Calculated properties

Task: estimate the r²SCAN result for Ba₆Mg₂₃ (space group No. 225).
Answer: barium 5p occupation number per atom 6.0 and band center ε_5p − EF of occupied Ba states -14.08 eV